Crystal & Symmetry & System & Theory & Metastable trap level E_t − E_v (3+/2+) [eV] & Metastable trap depth E_c − E_t (3+/2+) [eV] & Metastable trap level E_t − E_v (2+/+) [eV] & Metastable trap depth E_c − E_t (2+/+) [eV] & Metastable trap level E_t − E_v (+/0) [eV] & Metastable trap depth E_c − E_t (+/0) [eV] \\
\hline
monoclinic HfO2 & P21/c & Mg on Hf's site next to S on O's site & DFT-HSE06 & 0.57 & 5.12 & 3.44 & 2.24 & 1.62 & 4.07 \\